DFT results

## B1-phase ZnO with Ti occupying 2.08% of the cation sites and 2.08% of the cation sites vacant for charge compensation, σ = 0, single SQS configuration, Zn₄₆TiO₄₈
r2SCAN+rVV10 results
remark: not checked against measurements
unit-cell parameter a: 4.253 angstrom

## the first transition state in the aqueous cleavage of the Si-O bond of Si(OH)3-OH by HF, 3 further explicit waters, etchant at 1 mol/L, associative path; at this point: Si-F forms
B3LYP-D4/C-PCM results
length of the Si–O bond to the leaving group: 1.663 angstrom
imag. freq. (abs. value): 197 cm-1
length of the partially formed Si-F bond: 2.204 angstrom
angle θ between the incipient bond and the bond to the leaving group (LG): 81 deg

## one Sn atom replacing In in the vicinity of the bixbyite-type In₂O₃(001)/amorphous Al₂O₃ interface, in the bixbyite In₂O₃ region, d = 6.6 Å from interface 1
hybrid DFT (HSE06) results
remark: one site in one model; shallow levels aren't counted
lowest-energy charge state throughout the gap of In₂O₃ (bixbyite): 1 e

## gas-phase dissociative ionization e⁻ + InMe2(GeH3) → InMe(GeH3)⁺ + CH3 + 2 e⁻
ωB97M-V//ωB97X-D3(BJ) results
remark: not checked against measurements
thermodynamic energy threshold E_thr at 0 K: 8.61 eV